crystal  space group  theory  remark  result
Ag7Au11In2  Pmm2  r2SCAN  -  density 14.74 g/cm³; energy above competing phases 7 meV/atom; cohesive energy 3.23 eV/atom; states at Fermi level 0.26 per eV per atom
zirconium tungstomolybdate  P2_1  r2SCAN+rVV10  -  density 5.91 g/cm³; energy above competing phases 95 meV/atom; cohesive energy 6.48 eV/atom
TlBa2TaO6(01-12) surface  R-3  r2SCAN  -  surface energy 1.1 J/m²
TaPt9In2  P-3m1  r2SCAN  -  shear modulus 88 GPa; Young's modulus 234 GPa
Ni3Nb7O20  Cmmm  r2SCAN  the magnetic order is undecided  largest atomic moment 1.61 μB; magnetisation 0.17 T; size of the spin polarisation at Fermi level 95 %; lead of parallel spins over the best other order 2 meV per magnetic atom
LiGdHg30Se8S24  Cm  r2SCAN+rVV10  -  density 7.49 g/cm³; energy above competing phases 60 meV/atom; cohesive energy 2.23 eV/atom
molybdic anhydride  R-3  r2SCAN  -  shear modulus 9 GPa; Young's modulus 26 GPa
rhombohedral sodium metaniobate  R3c  HSE06+D3  -  net magnetic moment 0.0 μB per atom
LiGdAg15In15Se16S16  P2  r2SCAN+rVV10  the magnetic order is undecided  net magnetic moment 0.1 μB per atom
Li11InMo6O24  P1  HSE06  -  formation energy -2.1 eV per atom
InGa2P3  Cc  the study of doping limits (r2SCAN, against HSE06's band edges)  -  p-type doping limit above the valence-band top -0.53 eV; n-type doping limit below the conduction-band bottom -0.08 eV; higher doping limit -0.08 eV
Ti2In2N  R-3m  r2SCAN  -  formation energy -0.9 eV per atom